Simulation summary

orthorhombic Ga₂In₂BN₅ (Imm2, orthorhombic) / MACE-MPA-0 (machine-learned potential) (remark: without LO-TO splitting) / highest phonon wavenumber at q = 0 (without LO–TO splitting): 885 cm^-1
cubic Sc₃SiC (Pm3̄m, cubic) / SevenNet-l3i5 (machine-learned potential) (remark: without LO-TO splitting) / highest phonon wavenumber at q = 0 (without LO–TO splitting): 488 cm^-1